We ran PBEsol on Mn2Fe2Ni3 (I4mm) (remark: doubtful) and found that its formation energy is -0.02 eV per atom.
When Ti2WMoC3 (P1) is calculated with HSE06, the density of states within about 0.4 eV of the Fermi energy is 0.284 states/eV per atom.
We ran HSE06 on a neutral vacant antimony site in RbLi2SbSe4 (I-42m, No. 121) (64-atom cell, from the pure elements) (remark: doubtful: it includes the strain energy of another functional's geometry) and found that its formation energy is 3.00 eV.
When SrMgIn3 (F222, No. 22) is calculated with r²SCAN, the B0 is 42 GPa.